According to PBEsol, a neutral vacancy on the Ni sublattice (V_Ni) (site 3 of 3) in tetragonal Fe2PtPdNi8 in P4/mmm (pure-element reservoirs, 48-atom supercell) has a formation energy of 1.62 eV.
According to HSE06, SrV2O6 in C2/c has a calculated band gap of 4.73 eV.
At the r2SCAN+SOC level, the (100) surface of tetragonal RhGa3 in P42/mnm (16.2 Å thick film) (remark: doubtful: it includes the strain energy of another functional's geometry) shows a surface energy of 1.43 J/m2.
According to optPBE-vdW, the (110) surface of cubic Mn2CoSn in F-43m (8.4 Å thick film) has a work function of 4.52 eV.
According to r2SCAN, Re substituting for Fe (Re_Fe) in rhombohedral BiFeO3 (substituted fraction x = 1/8) (remark: doubtful: the moment doesn't fit the electron count, so bands are partly filled on this k-mesh) has a net spin moment of the cell of 2.381 μB and a largest spin moment on one atom of 3.865 μB.
According to PBEsol, orthorhombic Ca2MgPAs in Cmc21 has a mean electron effective mass of 0.34 m_e.
According to HSE06, ScPdSi in Pnma has a density of states within about 0.4 eV of the Fermi level of 0.342 states/eV per atom.
At the HSE06 level, triclinic BiNbO4 in P-1 shows a formation energy of -2.14 eV/atom.